{"compound": "L12 Pt3In", "space_group": "Pm-3m, #221", "system": "+0.75% uniaxial deformation along [111]", "method": "DFT-PBEsol", "density of states within about 0.2 eV of the Fermi energy [states/eV per atom]": 0.757, "mean Fermi speed [10⁵ m/s]": 3.929, "strain energy [meV per atom]": 0.700, "σ (uniaxial, tension positive) [GPa]": 1.859}
{"compound": "SrAg5Cd", "space_group": "I-4m2", "system": "on the lattice of SrAg5In", "method": "HSE12s", "density of states within about 0.2 eV of the Fermi energy [states/eV per atom]": 0.391}